Simulation summary

With DFT-r2SCAN, we obtain for Rh₄Y₃La [R3̄m] an elastic constant (C11) of 140 GPa, an elastic constant (C12) of 97.7 GPa, an elastic constant (C13) of 89.6 GPa, an elastic constant (C33) of 141 GPa, an elastic constant (C44) of 18.5 GPa and an elastic constant (C14) of -6.8 GPa. With r2SCAN + SOC, we obtain for RbF·2H₂O [Pmc2₁] a valence spin splitting of 0.00 meV and a conduction spin splitting of 0.00 meV.